DFT results

We ran HSE06 ΔSCF on r2SCAN+rVV10 geometries on a surface Si atom (bonded to 2 Si, and to O and Cl of the adsorbate; 0.6 Å above the adsorbate-free surface's top heavy atom) beside intact adsorbed MoOCl4 on hydrogen-passivated Si(100)-2×1 surface with a single H on every dimer atom (surface coverage 0.85 nm⁻²) (remark: its lab check passed, but had no case like this; partly dissociated, with a bond stretched by over 18%; at best metastable, as a reacted form is lower; a bond of the surface opens) and found that its Si 2p3/2 core ionization energy (relative to the vacuum level of the surface with no adsorbate, calibrated using one experimental peak) is 105.90 eV and its Si 2p3/2 relative binding energy (substrate line set to zero) is 1.99 eV. When a surface Si atom (bonded to O and 2 C, and to O of the adsorbate; 1.3 Å below the adsorbate-free surface's top heavy atom) beside reacted tBuCOOH (turned into C6H13O2 (with CH3 from the slab, on Si)) on amorphous SiO₂ terminated with 2.1 OSiMe3 and 2.1 OH per nm² (surface coverage 0.69 nm⁻²) is calculated with r2SCAN ΔSCF on r2SCAN+rVV10 geometries (remark: its lab check passed, but had no case like this; one small patch, and a learned potential made the glass; the surface is metastable, as it has a lower form; other products may be lower), the Si 2p3/2 core ionization energy (relative to the vacuum level of the surface with no adsorbate, calibrated using one experimental peak) is 106.13 eV, the Si 2p3/2 relative binding energy (substrate line set to zero) is -2.26 eV, the Si 2p3/2 CLS in the initial-state approximation, relative to the substrate peak is -2.00 eV and the ΔBE_final(Si 2p3/2) vs. substrate peak is -0.26 eV. When a surface Si atom (bonded to 3 N, and to Cl of the adsorbate; 0.2 Å below the adsorbate-free surface's top heavy atom) beside reacted SiHCl3 (split into Cl2HSi (on N and Si) and Cl (on Si)) on β-Si₃N₄ (0001) surface without adsorbates (surface coverage 0.67 nm⁻²) is calculated with HSE06 ΔSCF on r2SCAN+rVV10 geometries (remark: its lab check passed, but had no case like this; the surface is metastable, as it has a lower form; other products may be lower), the Si 2p3/2 core ionization energy (relative to the vacuum level of the surface with no adsorbate, calibrated using one experimental peak) is 107.98 eV and the Si 2p3/2 relative binding energy (substrate line set to zero) is 1.17 eV.